Computed values

compound	space group	system	theory	remark	result	experiment
InLa2LuO6	R3, #146	-	MACE-MPA-0 (machine-learned potential)	-	polycrystalline shear modulus in the Voigt-Reuss-Hill approximation 43.67 GPa; modulus of elasticity (Hill average) 116.9 GPa; c11 197.6 GPa; c12 111.0 GPa; c13 83.04 GPa; c33 154.3 GPa	-
C6HfMo3W2	P3m1, #156	-	MACE-MPA-0 (machine-learned potential)	-	polycrystalline shear modulus in the Voigt-Reuss-Hill approximation 147.3 GPa; modulus of elasticity (Hill average) 389.7 GPa; c11 587.7 GPa; c12 235.7 GPa; c13 243.3 GPa; c33 690.7 GPa	-
LuO3Y	P3m1, #156	-	GGA-PBEsol	-	polycrystalline shear modulus in the Voigt-Reuss-Hill approximation 50.09 GPa; modulus of elasticity (Hill average) 136.0 GPa; c11 272.3 GPa; c12 159.7 GPa; c13 106.1 GPa	-
AlP2Sc	R-3m, #166	-	PET-OMAD-S (machine-learned potential)	-	polycrystalline shear modulus in the Voigt-Reuss-Hill approximation 50.85 GPa; modulus of elasticity (Hill average) 131.1 GPa; c11 176.5 GPa; c12 63.62 GPa; c13 70.72 GPa; c33 170.9 GPa	-
SrS	Fm-3m	on the lattice of SrSe	GGA-PBEsol	-	polycrystalline shear modulus in the Voigt-Reuss-Hill approximation 26.90 GPa; modulus of elasticity (Hill average) 63.07 GPa; c11 69.58 GPa; c12 13.36 GPa; c44 26.12 GPa	-
h-O3W	P6/mmm, #191	-	r²SCAN	-	polycrystalline shear modulus in the Voigt-Reuss-Hill approximation 121.8 GPa; modulus of elasticity (Hill average) 302.4 GPa; c11 405.1 GPa; c12 97.16 GPa; c13 38.71 GPa; c33 609.5 GPa	-
AlAs3In5N3	Cm, #8	-	SevenNet-0 (machine-learned potential)	-	polycrystalline shear modulus in the Voigt-Reuss-Hill approximation 15.73 GPa; modulus of elasticity (Hill average) 43.44 GPa	-
Ac2ZnPb	Fm-3m	-	PET-OMat-S (machine-learned potential)	-	polycrystalline shear modulus in the Voigt-Reuss-Hill approximation 12.30 GPa; modulus of elasticity (Hill average) 33.17 GPa; c11 46.56 GPa; c12 31.45 GPa; c44 17.06 GPa; ν_VRH 0.348	-
STeZn2	P3m1, #156	-	PET-OMAD-S (machine-learned potential)	-	polycrystalline shear modulus in the Voigt-Reuss-Hill approximation 26.29 GPa; modulus of elasticity (Hill average) 68.67 GPa; c11 98.92 GPa; c12 43.84 GPa; c13 31.82 GPa; c33 118.7 GPa	-
trigonal Se	-	-	optB88-vdW	doubtful: it relaxed to a cell whose proportions differ from the given one's by over 8%	polycrystalline shear modulus in the Voigt-Reuss-Hill approximation 17.92 GPa; modulus of elasticity (Hill average) 45.05 GPa; c11 40.40 GPa; c12 13.33 GPa; c13 29.42 GPa	shear modulus 9 GPa, Young's modulus 23.4 GPa (hexagonal, isotropic average from single-crystal elastic constants, ultrasonics), C11 18.7 GPa (hexagonal, single crystal, 300 K), C12 7.1 GPa (hexagonal, single crystal, 300 K), C13 26.2 GPa (hexagonal, single crystal, 300 K)
InN4Sc3	P4/mmm, #123	-	GGA-PBE	-	polycrystalline shear modulus in the Voigt-Reuss-Hill approximation 129.3 GPa; modulus of elasticity (Hill average) 315.3 GPa; c11 384.1 GPa; c12 72.47 GPa; c13 113.9 GPa	-
Ge2Ni3PdSi2	Pm, #6	-	PET-OMat-S (machine-learned potential)	-	polycrystalline shear modulus in the Voigt-Reuss-Hill approximation 53.02 GPa; modulus of elasticity (Hill average) 141.4 GPa; ν_VRH 0.333; aggregate compressional wave velocity V_P 5.374 km s⁻¹; transverse acoustic velocity v_T in polycrystalline form 2.686 km s⁻¹; Debye temperature from elastic constants 375.2 K	-